Computed values

[DFT (PBEsol)] AgNiPtO4 (Imma), neutral vacant silver site, 28-atom cell: N(E) within ~0.4 eV of EF = 0.273 states/eV per atom, spin polarisation in the vicinity of the Fermi level = 64.98 %, net spin magnetisation per cell = 3 μ_B, largest on-site spin moment = 0.623 μ_B
[DFT (LDA)] MgRh4Se8 (F-43m), (001) face, 15.6 Å film: N(E) within ~0.2 eV of EF = 0.617 states/eV per atom
[DFT (PBEsol)] Fe3CoPtNi3 (P4mm), nickel-site palladium (next to 4 Fe, 4 Ni and 4 Pt), 1 in 12: unit-cell edge length a = 3.570 Å, lattice parameter c = 7.246 Å, mean distance between the dopant and its 12 nearest neighbours = 2.601 Å, per-atom volume change ΔV/V0 = 1.391 %
[r2SCAN+SOC] La3Bi2S (P-3m1), (11-20) surface, 6.7 Å film: N(E) within ~0.2 eV of EF = 0.474 states/eV per atom